Calculated properties

| Compound | Space group | System | Method | Remark | Result |
|---|---|---|---|---|---|
| cleavage of chlorine from surface-bound SiBr$_{3}$Cl, with SiBr$_{3}$ and Cl both staying adsorbed, on NbSi$_{2}$(10$\bar{1}$2) terminated by silicon | - | - | RPBE//rev-vdW-DF2 | the path may rise further; only an estimate, as no saddle converged; the reactant is unbound in this method, so this means little | energy barrier for the surface reaction from the adsorbed initial state 0.62 eV |
| F on O's site in a stack of orthorhombic Hf0.5Zr0.5O2 between W(001) electrodes with 6.0 more O per nm² | - | in o-Hf$_{0.5}$Zr$_{0.5}$O$_{2}$, 8.9 Å from the electrode surface plane at interface 2, 2 Hf + 1 Zr site coordination, areal density 7.5×10¹³ cm⁻² | HSE06 | one site in one model | defect charge state q at the Fermi level of the electrode 1 e; electron transfer to the electrode from the defect (QTAIM/Bader), number of electrons 0.39; d(F–Hf), shortest bond of the F atom 2.15 Å; q$_{B}$(F), the net Bader charge -0.83 e |
| interstitial H near the interface of Hf0.5Zr0.5O2/SiO2 on Si(001) | - | 1.0 Å into the Si from interface 1, the upper (001) face of Si against SiO2, bonded to 2 Si at charge +1, bonded to 1 Si at charge -1 | TASK | one site in one model; a metastable level in HSE06; a lower state of another sort isn't counted; not converged with the cell's size; its depth differs with its charge; the same calculation in HSE06 missed its lab check | ε(0/-1) − E$_{VBM}$, Si 0.00 eV |
| Sr$_{3}$Tl$_{5}$ | Cmcm | structure optimized with r2SCAN, axes chosen so that c > a > b | PBEsol | - | Fermi velocity averaged over the Fermi surface 4.42 ×10⁵ m/s |
| 4H-SiC | P63mc | N on C's site next to interstitial F, 4H polytype, charge +1, spin 1/2, on the quasi-cubic site of C, about Cs symmetry, nucleus: Si with 4 C at 1.87 to 1.88 Å, 3.94 Å from the atom with the most spin, mean of 2 alike | HSE06 | this charge is never the stable one | Voronoi atomic spin population ρ 0.007 electrons; s-projected spin magnetization within the atom's PAW sphere 0.001 electrons; site-projected net spin of p character (PAW sphere) 0.003 electrons; d-projected spin magnetization within the atom's PAW sphere 0.002 electrons |
| gaseous Zn(dmae)2 | - | name: bis(2-dimethylaminoethoxo)zinc | ωB97M-V//ωB97X-D3(BJ) | - | cation energy change on optimisation from the neutral molecule's geometry (cation isomerises) -0.74 eV |
| LaB$_{2}$C$_{2}$ | P4/mbm | r²SCAN geometry | r2SCAN + spin-orbit coupling + Boltzmann transport with a constant mean free path | the same calculation in r2SCAN missed its lab check | ordinary Hall coefficient for B ∥ a and ω$_{cτ}$ ≪ 1 at 295 K (R$_{H}$ < 0 for electrons) -3.02 ×10⁻¹⁰ m³/C; 295 K low-field ordinary Hall coefficient (B along c, electrons negative, holes positive) -3.24 ×10⁻¹⁰ m³/C; ordinary Hall coefficient R$_{0}$ in the weak-field limit at 295 K, averaged over directions (negative for electron-like carriers) -3.09 ×10⁻¹⁰ m³/C |
| wurtzite AlN | P63mc | interstitial C, charge +3, spin 1/2, about C3v symmetry, nucleus: Al with 4 N at 1.87 to 1.92 Å, 3.94 Å from the atom with the most spin, mean of 3 alike | r2SCAN on HSE06 geometries | this charge is never the stable one; a lower, rearranged state exists | e²qQ/h of ²⁷Al 3.90 MHz; Voronoi atomic spin population ρ 0.002 electrons |
| V$_{3}$PN | Cmcm | geometry optimized at the r²SCAN level, axis convention a < c < b | r²SCAN | - | ballistic conductance per unit area across the (111) plane 0.706 ×10¹⁵ S/m² |
| ZrSi2-type HfGe$_{2}$ | - | r2SCAN-optimized geometry with lattice parameters c < a < b | r2SCAN + Boltzmann transport with a constant mean free path | not checked against measurements | three-axis average of the transverse orbital MR at a field-mean free path product of 100 T nm 3.1 %; three-axis average of the transverse orbital MR at a field-mean free path product of 1000 T nm 74 %; longitudinal Lorentz-force magnetoresistance Δρ/ρ$_{0}$ (three-axis mean, B × mean free path = 100 T nm) 2.1 %; longitudinal Lorentz-force magnetoresistance Δρ/ρ$_{0}$ (three-axis mean, B × mean free path = 1000 T nm) 38 % |
| aqueous cleavage of the Si-O bond of Si(CH3)3-OSi(OH)3 (a cluster model of a silylated oxide or low-k film) by water (helped by ethylenediamine) | - | 1 M etchant, 3 more waters treated explicitly, associative channel | ωB97M-V/SMD//B3LYP-D4 | this method missed its lab check | effective activation Gibbs energy at 25 °C (maximum rise above the lowest preceding minimum, reactants included) 89.0 kJ mol⁻¹; log₁₀(k$_{TST}$/s⁻¹) per bond (25 °C, [etchant] = 1 M) -2.8; log_10 of the per-bond second-order Eyring rate constant (M⁻¹ s⁻¹) at 25 °C in the dilute limit -2.8 |
| Si | - | Y$_{i}$ center, most stable geometry for each charge state | DD-r2SCAN | - | defect relaxation volume in charge state +2 at E$_{F}$ = E$_{VBM}$ 26.0 Å³; ΔV$_{rel}$ (q = +2, E$_{F}$ = E$_{C}$) 20.5 Å³; dE_f/dε_∥ ((001) biaxial strain, tension positive, charge state +2, E$_{F}$ = E$_{VBM}$) -203 meV/%; rate of change of the formation energy with uniaxial-stress tensile strain along [110], q = +2, Fermi energy at the valence band edge, lowest value over orientations -98 meV/%; maximum strain derivative of the defect formation energy over orientations, uniaxial tension along [110], charge state +2, Fermi level at the VBM -92 meV/% |